Simulation summary

We ran r2SCAN+rVV10 on an orthorhombic (Pca2_1) Hf0.5Zr0.5O2(001) ferroelectric capacitor with Ta-terminated TaC(111) electrodes at zero bias (8 cation planes thick, ordered alloy, rock-salt TaC strained to fit the film, abrupt single-domain model, polarization counted from cubic fluorite, polarized from bottom to top, with one O moved from the film's outermost layer into the electrode at the top interface, one per 79 Å², neutral cell) (remark: not checked against measurements; an electrode reconstructed; the defect may be spread over several sites) and found that its relaxed vacancy–Zr nearest-neighbor distance is 2.12 Å, its relaxed vacancy–Ta nearest-neighbor distance is 2.26 Å, its relaxed vacancy–O nearest-neighbor distance is 2.16 Å, its relaxed vacancy–Hf nearest-neighbor distance is 1.98 Å, its relaxed vacancy–C nearest-neighbor distance is 2.66 Å and its relaxed d_min(O–Ta) for the moved O is 2.10 Å.